{"compound": "Eu3Ag2 (310) surface", "space_group": "P4/mbm", "system": "top layer Ag, then 2 Eu", "method": "DFT (r2SCAN)", "shift of the outer Ag atoms toward the vacuum, relative to the slab midplane [angstrom]": -0.29}